Simulation summary

| formula | space group | system | functional | remark | result | experiment |
|---|---|---|---|---|---|---|
| C3H6N8 | P-1 | at 1 GPa | r²SCAN+D3(BJ) | - | cell parameter a 6.059 Å; b-axis length 6.906 Å; c 7.809 Å; crystallographic density Dx 1.884 g/cm³; mean nearest-neighbour distance 1.165 Å; minimum distance from C to its nearest neighbors 1.305 Å | - |
| BNiTa | #63 | under 8 GPa | DFT (r2SCAN) | - | cell parameter a 3.233 Å; b-axis length 13.09 Å; c 3.026 Å; crystallographic density Dx 12.98 g/cm³; mean nearest-neighbour distance 2.119 Å; minimum distance from B to its nearest neighbors 1.776 Å | - |
| Ag₃Nb₅ | #35 | - | DFT (r2SCAN) | - | cell parameter a 3.348 Å; b-axis length 4.414 Å; c 19.14 Å; crystallographic density Dx 9.257 g/cm³; mean nearest-neighbour distance 2.770 Å | - |
| Al₅AsGa₂P₆ | #160 | - | hybrid DFT (HSE06) | - | cell parameter a 3.887 Å; c 66.63 Å; crystallographic density Dx 3.058 g/cm³; mean nearest-neighbour distance 2.372 Å; minimum distance from As to its nearest neighbors 2.409 Å; distance from arsenic to the furthest atom in its first coordination sphere 2.451 Å | - |
| HfMg₃Zr₂ | #139 | -3% biaxial strain parallel to (110) | DFT (r2SCAN) | - | cell parameter a 5.003 Å; c 20.43 Å; crystallographic density Dx 5.652 g/cm³; mean nearest-neighbour distance 3.016 Å; minimum distance from Mg to its nearest neighbors 3.012 Å; distance from magnesium to the furthest atom in its first coordination sphere 3.034 Å | - |
| Cd₃HgS₂Te₂ | #6 | - | hybrid DFT (HSE06) | - | cell parameter a 7.618 Å; b-axis length 4.405 Å; c 7.648 Å; crystallographic density Dx 5.879 g/cm³; mean nearest-neighbour distance 2.630 Å; lattice parameter β (conventional cell) 109.4 ° | - |
| AlCo₂Sn | #123 | ordering with P4/mmm symmetry, 67% of pairs unlike | DFT-PBEsol | - | cell parameter a 4.171 Å; c 3.015 Å; crystallographic density Dx 8.345 g/cm³; mean nearest-neighbour distance 2.573 Å | - |
| Al₂As₂In₃Sb₃ | #8 | +2% biaxial strain parallel to (001) | hybrid DFT (HSE06) | - | cell parameter a 14.84 Å; b-axis length 4.473 Å; c 10.74 Å; crystallographic density Dx 4.966 g/cm³; mean nearest-neighbour distance 2.628 Å; minimum distance from As to its nearest neighbors 2.509 Å | - |
| Hf₃OSi | #63 | under 6 GPa | DFT (r2SCAN) | - | cell parameter a 3.394 Å; b-axis length 10.81 Å; c 8.290 Å; crystallographic density Dx 12.66 g/cm³; mean nearest-neighbour distance 2.320 Å; minimum distance from Si to its nearest neighbors 2.628 Å | - |
| ClHfI₃ | #186 | - | HSE06+D3 | doubtful: two programs disagree under rev-vdW-DF2 | cell parameter a 8.949 Å; c 7.104 Å | - |
| BaMgZn2 | R3m | - | DFT (r2SCAN) | - | cell parameter a 4.501 Å; c 18.78 Å; crystallographic density Dx 4.419 g/cm³; mean nearest-neighbour distance 2.872 Å; minimum distance from Zn to its nearest neighbors 2.600 Å; distance from zinc to the furthest atom in its first coordination sphere 2.792 Å | - |
| thallium(I) fluoride | #225 | - | DFT (r2SCAN) | - | cell parameter a 5.560 Å; crystallographic density Dx 8.633 g/cm³; mean nearest-neighbour distance 2.780 Å | TlF (Pbcm): density 8.36 g/cm³ (293 K) |
| AcLaSeTe₃Tl₂ | #12 | -0.5% biaxial strain parallel to (001) | hybrid DFT (HSE06) | - | cell parameter a 16.11 Å; b-axis length 9.297 Å; c 9.769 Å; crystallographic density Dx 6.748 g/cm³; mean nearest-neighbour distance 3.226 Å; minimum distance from Te to its nearest neighbors 3.236 Å | - |
| NiPt | #59 | ε_[001] = +1%, uniaxial | DFT-PBEsol | - | cell parameter a 2.669 Å; b-axis length 3.662 Å; c 5.303 Å; crystallographic density Dx 16.26 g/cm³; mean nearest-neighbour distance 2.525 Å; minimum distance from Pt to its nearest neighbors 2.525 Å | - |
| Al₂BaNbO₆ | #121 | - | DFT (r2SCAN) | - | cell parameter a 5.246 Å; c 7.680 Å; crystallographic density Dx 5.973 g/cm³; mean nearest-neighbour distance 2.017 Å; minimum distance from O to its nearest neighbors 1.920 Å; distance from oxygen to the furthest atom in its first coordination sphere 2.092 Å | - |
| Mo₅Ti₃ | #65 | - | DFT (r2SCAN) | - | cell parameter a 6.309 Å; b-axis length 8.870 Å; c 4.481 Å; crystallographic density Dx 8.256 g/cm³; mean nearest-neighbour distance 2.720 Å; minimum Mo–neighbor distance d_min 2.718 Å | - |